First-principles data

Within SCAN, a (10-10)-oriented Ta2Nb surface (space group P-3m1, trigonal) (8.0 Å film) is found to have a surface energy of 2.80 J/m². Y4ScSiTe5 (space group C2/m, monoclinic) was studied in MACE-MPA-0 (machine-learned potential), where its shear modulus (Hill average) equals 32.50 GPa, its Young's modulus (Hill average) equals 79.24 GPa, its highest zone-centre vibration of the computed cell equals 280.5 cm⁻¹, its energy of mixing from Sc5SiTe5 and Y5SiTe5 in the C2/m structure equals 21.85 meV/atom, its Poisson's ratio (Hill average) equals 0.219 and its longitudinal speed of sound in a polycrystal equals 4.131 km/s. a (0 1 0)-oriented ordered Mg0.5Cd0.5S surface (space group Pmmn, orthorhombic) (7.9 Å film) was studied in WC, where its electron affinity equals 4.18 eV. Within SOGGA, CaCuAuSiSe4 (space group C2, monoclinic) is found to have a theoretical band gap of 0.20 eV. The (100) surface of TaNbWMo3 (space group P21/m) (13.5 Å film) was studied in vdW-DF2, where its work function equals 4.77 eV. The (001) surface of Nb6Mo5Mn (space group Immm) (13.4 Å film) was studied in r2SCAN, where its mean distance to the nearest neighbour equals 2.703 Å, its distance between the film's outermost nuclei equals 11.18 Å and its shortest distance between two atoms equals 2.644 Å. Neutral V_Mn (10-fold site) in LaMn12 (space group I4/mmm, tetragonal) (26-atom cell, Mn-rich) was studied in MACE-MPA-0 (machine-learned potential), where its formation energy equals 1.76 eV. Within HSE06, S_Se in Hf5Se4 (space group I4/m, tetragonal) (1 in 12) is found to have a density of states within about 0.4 eV of the Fermi level of 0.361 states/eV per atom. Within PBEsol+SOC, a (010) film of La3RuSn (about 7 Å thick (on the ordered crystal's own axes)) is found to have a density of states within about 0.2 eV of the Fermi level of 0.856 states/eV per atom. Within BLYP, Bi_Se (next to 4 Cd) in ordered Cd0.75Zn0.25S0.5Se0.5 (space group P3m1, trigonal) (1 in 8) (remark: doubtful: the moment doesn't fit the electron count, so bands are partly filled on this k-mesh) is found to have a theoretical gap between filled and empty levels of 0.000 eV. Within WC, a (0001)-oriented Mn2Ga2Si surface (space group P-3m1, trigonal) (14.9 Å film) is found to have a density of states within about 0.2 eV of the Fermi level of 0.616 states/eV per atom, a spin polarisation near the Fermi level of -20.13 % and a largest spin moment on one atom of 2.933 μB. Within r2SCAN, a (10-10)-oriented Ni7Cu2 surface (space group P-62m, hexagonal) (17.6 Å film) is found to have a magnetic moment of 0.52 μB per atom. In experiments on undoped Bi2Fe4O9 (Pbam), the band gap is 2.1 eV (approximate value). Within r²SCAN+rVV10, Cl_O (site 1 of 4) in mullite-type Bi2Fe4O9 (1 in 18) (remark: not the ground state) is found to have a theoretical widest gap near the Fermi level of 0.666 eV and a theoretical gap between filled and empty levels of 0.000 eV. Pb_Al (14-fold site) in LaCr4Al8 (space group C2/m, monoclinic) (1 in 16) was studied in mBEEF (remark: doubtful), where its density of states within about 0.4 eV of the Fermi level equals 0.493 states/eV per atom, its spin polarisation near the Fermi level equals -0.51 %, its net spin moment of the cell equals 0.218 μB and its largest spin moment on one atom equals 2.905 μB. Within PBEsol, Ta substituting for Hf in HfZrTi2N4 (space group R-3m) (1 in 4) is found to have a substitution energy of 1.42 eV. Within PBEsol, a neutral Pt vacancy in PtNiAl2 (space group I-4m2) (36-atom cell) is found to have a density of states within about 0.4 eV of the Fermi level of 0.281 states/eV per atom.